Formula & Case & Theory & Remark & log10 of the equilibrium site occupancy (fraction of sites) by the intact molecule at 250 °C, neglecting reactions \\
\hline
dried amorphous SiO2, with strained, exposed Si and 1.4 free OH per nm² & SiHCl3 adsorbed, 1.45 nm² cell, gas at 10 Pa & transition-state theory on r²SCAN+rVV10 & not checked against measurements; one patch of a glass that a learned potential made; the slab has a lower form & -7.3 \\
bare W(110) & Mo(CO)6 adsorbed on a full inhibitor layer of isopropanol (bound by iPrOH → C3H7O* + ½ H2; 4.0 per nm²), 1.48 nm² cell, gas at 10 Pa & transition-state theory on optB88-vdW//r²SCAN+rVV10 & not checked against measurements; it binds more strongly between the inhibitors; with estimated vibrations & -7.7 \\
bare Mo(110) & dicarbonyl(methylcyclopentadienyl)(nitrosyl)molybdenum adsorbed on a full inhibitor layer of bis(dimethylamino)dimethylsilane (bound by SiMe2(NMe2)2 → SiC6H17N2* + ½ H2; 2.0 per nm²), less one molecule per cell,, 1.54 nm² cell, gas at 10 Pa & transition-state theory on rev-vdW-DF2//r²SCAN+rVV10 & not checked against measurements; the adsorbed molecule has taken so much charge that it has all but reacted; with estimated vibrations & 0.0 \\
bare Ru(0001) & HfI4 adsorbed on a full inhibitor layer of acetic acid (bound by AcOH → C2H3O2* + ½ H2; 7.6 per nm²), less one molecule per cell,, 1.57 nm² cell, gas at 10 Pa & transition-state theory on rev-vdW-DF2//r²SCAN+rVV10 & not checked against measurements; with estimated vibrations & -11.0 \\